bixbyite In2O3 (space group Ia-3), C on O's site next to Ti on In's site, charge +2, spin 1/2, on the In site with 6 O at a mean 2.19 Å, about C1 symmetry, nucleus: In with 5 O at 2.12 to 2.16 Å, 3.46 Å from the atom with the most spin; PBEsol on HSE06 geometries (remark: the isotropic part lacks core polarization); isotropic ¹¹⁵In hyperfine coupling a: 64.6 MHz; axial ¹¹⁵In hyperfine coupling b (A∥ = a + 2b): 3.78 MHz